First-principles data

SiMe2(NMe2)2 adsorbed on bare MgO(100), coverage 0.71 per nm², intact; r2SCAN+rVV10; shortest bond from adsorbate N to surface Mg 2.45 Å; largest Δr(Si–N) upon adsorption 0.052 Å; largest Δr(C–N) upon adsorption 0.030 Å; largest Δr(Si–C) upon adsorption -0.011 Å